Computed values

## C$_{3}$Ge$_{2}$Si$_{5}$ [P3m1]
SCAN results
remark: doubtful: it includes the strain energy of another functional's geometry
formation energy per atom: 0.27 eV atom⁻¹

## Ir$_{3}$SnY$_{3}$ [Cmcm], using the Y$_{3}$Co$_{3}$Sn cell parameters
PBEsol results
electronic DOS in a window of about ±0.4 eV centered on the Fermi energy: 0.615 states/eV per atom

## LaNaO$_{6}$Ti$_{2}$ [P4/mmm], +2% isotropic strain within the (100) plane
r2SCAN results
strain energy: 10.65 meV/atom
mean in-plane stress σ$_{∥}$ (positive = tensile): 7.294 GPa

## B$_{2}$Ir$_{2}$Pb [I4/mmm], using the Ir$_{2}$GaB$_{2}$ cell parameters
r2SCAN results
electronic DOS in a window of about ±0.2 eV centered on the Fermi energy: 0.348 states/eV per atom

## PdTe [F-43m]
PBEsol results
electronic DOS in a window of about ±0.2 eV centered on the Fermi energy: 0.793 states/eV per atom
mean magnitude of the group velocity on the Fermi surface: 7.512 10⁵ m/s
G$_{H}$: 1.63 GPa
Young's modulus (Voigt–Reuss–Hill average): 4.87 GPa
relative total energy (P63/mmc phase taken as zero): 271.3 meV/atom
ν (Hill average): 0.490

## CuPd [Pnma]
PBEsol results
total energy with respect to the CsCl structure type: 19.84 meV/atom

## Mn2Pd3 [I4/mmm], spins up-up-down
PBEsol results
electronic DOS in a window of about ±0.4 eV centered on the Fermi energy: 0.522 states/eV per atom
spin polarisation of the electronic states near the Fermi level: -2.63 %
largest atomic spin magnetic moment: 3.815 μ_B
energy relative to the ferromagnetically initialized state: -63.61 meV per Mn atom
experimental value: Mn0.80Pd1.20 (alloy, CuAuI type, P4/mmm): ordered moment = 4.2 μB (for Mn, 298 K, neutron diffraction)

## ordered K$_{2}$LiAl$_{0.5}$Ga$_{0.5}$P$_{2}$ [I222], under 6 GPa pressure
PBEsol results
hole effective mass (harmonic mean over directions): 0.839 m_0